crystal & symmetry & case & theory & remark & work function [eV] \\
\hline
(100)-oriented Pt$_3$Cu$_4$ surface & #139 & 4.1 Å film & r2SCAN meta-GGA & - & 4.8 \\
(001)-oriented LaIrGe$_2$ surface & #63 & 6.6 Å film & DFT (PBEsol) & - & 4.0 \\
(001)-oriented MgB$_4$ surface & #62 & 14.8 Å film & TPSS & - & 3.6 \\
(110)-oriented Sr$_2$MgAg surface & #123 & 5.5 Å film & HSE06 hybrid DFT & - & 2.4 \\
TiTaMoAl & P4mm & (110) surface, 11.5 Å film & rev-vdW-DF2 & - & 5.0 \\
(001)-oriented Ir$_2$Rh surface & #141 & 17.2 Å film & HSE06 hybrid DFT & - & 5.5 \\
(100)-oriented CaRhCoP$_2$ surface & #119 & 7.8 Å film & optPBE-vdW & - & 4.3 \\
Zr3Fe2Ir & P4/mmm & (110) surface, 9.0 Å film & SOGGA & - & 4.0 \\
ScNbB3 & Cmcm & (001) surface, 9.3 Å film & DFT (PBEsol) & - & 3.8 \\
(101)-oriented Cu$_2$PS$_4$ surface & #121 & 13.8 Å film & r2SCAN meta-GGA & - & 5.9 \\
(101)-oriented MgTiAu$_4$ surface & #123 & 12.7 Å film & DFT (PBEsol) & - & 4.7 \\
HfTaSe$_2$Te$_2$ & #8 & ultrathin sheet, 1 layer & rVV10 & doubtful & 4.5 \\